1. clean In-adatom InN(0001)-(2×2) surface, neutral B atom on In's site, 1.30 nm² cell: r²SCAN+rVV10 d̄(B–host), top layer, threefold site 1.52 Å, mean length of the B atom's bonds to the host in the fifth atomic layer 1.67 Å